Computed values

amorphous InGaZnO4 of low density (5.24 g/cm³), In atom (bonded to 5 O; 3.85 Å from the defect) at an O vacancy holding one H (charge +1; as H on metal; the missing O was bonded to 1 Ga and 2 Zn; nearest metals Ga at 1.6 Å, Zn at 2.0 Å, Zn at 2.1 Å, Zn at 3.4 Å and Ga at 3.6 Å) by HSE06 on r²SCAN geometries (remark: such values missed their lab check, which had only other elements; a learned potential made the glass) → quadrupole coupling C_Q of ¹¹⁵In 213 MHz